Computed values

| Formula | Space group | Case | Method | Remark | Result |
|---|---|---|---|---|---|
| decomposition of surface-bound N2H4 to surface-bound NH2NH and H on Mo(110) with 2.9 coadsorbed (CH3)3CN per nm² | - | surface cell area 1.75 nm² | rev-vdW-DF2 | this method missed its lab check on clean surfaces' barriers | activation energy from the adsorbed reactant 0.51 eV; transition-state energy relative to the separately adsorbed products 2.03 eV |
| lone cesium atom on a free-standing one-layer 1H-NbS2 membrane with one vacant S column (two S atoms missing) | - | saddle-point geometry for through-sheet diffusion | rev-vdW-DF2 | - | sheet distortion energy (E_dist) 3.01 eV |
| diamond cubic Si | Fd-3m | Ir on Si's site, charge +1 | r2SCAN + T-matrix | not checked against measurements | lowest resonance frequency of phonon scattering from scattering phase shifts, sharp and broad resonances alike 2.4 THz |
| H/Ag(111) with 3.5 H atoms nm⁻² adsorbed on the originally clean surface | - | removal of one surface atom as Ag(g), 0.86 nm² surface cell | rev-vdW-DF2//r2SCAN+rVV10 | not checked against measurements; an upper bound | lowest removal energy found among the sites, with any ligands supplied by the surface 3.39 eV |
| β-Si3N4(0001) functionalized with NH2 at 6.0/nm² and NH at 6.0/nm² | - | band of the antisymmetric N-H stretch of weakly hydrogen-bonded NH2 bonded to Si (the lower in wavenumber of 2 such; one mode per cell) at the reacting site after the step Mo(CO)6 → Mo(CO)5* + CO, cell area 1.5 nm² | r2SCAN+rVV10 | the product may have lower forms | H-bond distance from H to the acceptor N or O 2.41 angstrom |
| the reactant complex of the gas-phase protolysis WH2Cp2 + H2O2 → WH(OOH)Cp2 + H2 | - | singlet | ωB97X-D3(BJ) | - | H–H distance (bond formed in the reaction) 1.79 angstrom; H–H Mayer bond order (bond formed in the reaction) 0.05 |
| amorphous In-Ga mixed oxide with a molar In-to-Ga ratio of 1:2 | - | O atom (bonded to 2 In and 1 Ga; 1.59 Å from the defect) at interstitial H (charge +1; as a hydroxyl; nearest metals Ga at 2.4 Å, Ga at 2.5 Å, In at 2.6 Å, Ga at 2.9 Å and In at 3.3 Å) | HSE06 on r2SCAN geometries | such values missed their lab check; a learned potential made the glass; includes a lasting rearrangement of the glass | oxygen-17 quadrupolar coupling C_Q -3.89 MHz |
| bare Ni(111) | - | ordered monolayer of the thiol C12H26S (R-SH → RS* + ½ H2, R = dodecyl), 4.81 molecules per nm², 1 per cell | rev-vdW-DF2 | not checked against measurements; uncertain by about 0.2 μB | m_spin(coated FM slab) − m_spin(uncoated FM slab) -0.4 μB per molecule |